DFT results

Formula; Case; Functional; Remark; Mean nearest-neighbor distance of Sc [Å]; Shortest nearest-neighbor distance of Sc [Å]; Longest nearest-neighbor distance of Sc [Å]; Displacement of Sc from the lattice site [Å]; Mean nearest-neighbor distance of the replaced atom in the undoped host [Å]
heavily scandium-doped β-Ga2O3 (C2/m) with dopants occupying 8.33% of the gallium sites (3.2×10²¹ atoms/cm³); periodic array of neutral dopants, site beside 6 O, at the undoped r2SCAN lattice, site symmetry m; DFT (r2SCAN); not checked against measurements; 2.087; 2.021; 2.163; 0.06; 1.998